DFT results

crystal & symmetry & functional & result \\
\hline
Ni4CuZn5 & P4/mmm & r²SCAN & reflectance (450 nm) 42 %; reflectance (550 nm) 58 %; reflectance (633 nm) 65 %; reflectance (650 nm) 66 % \\
monoclinic Ba$_{6}$Sb$_{3}$IBr$_{2}$ & C2/m & r2SCAN+rVV10 & field gradient Vzz (I) -7.33 ×10²¹ V/m²; field gradient's asymmetry (I) 0.18; quadrupole coupling size (I) 122 MHz; highest NQR line (I) 36.3 MHz; field gradient Vzz (Br) -3.94 ×10²¹ V/m²; field gradient's asymmetry (Br) 0.11 \\
triclinic C$_{6}$H$_{13}$NO$_{2}$ & P1 & r2SCAN+rVV10 shifted to the HSE06 gap & refractive index at long wavelengths 1.58; electronic permittivity 2.49; refractive index at 589 nm 1.59; birefringence at long wavelengths 0.085; birefringence at 589 nm 0.090; Abbe number 69 \\
Ca2MgBi2 & Ibam & r2SCAN+rVV10 & calculated least direct gap with spin-orbit coupling 0.60 eV \\